Calculations on BaLaCrO4 (Cmc21) (double counting: following, kelvin: 600) with PBEsol+DMFT at 600 K, paramagnetic yield a calculated energy gap of the paramagnetic state from dynamical mean-field theory of 2.3 eV, a largest screened local moment along one axis from paramagnetic DMFT of 2.9 μB and a largest unscreened (instantaneous) local moment along one axis within DMFT of 3.03 μB.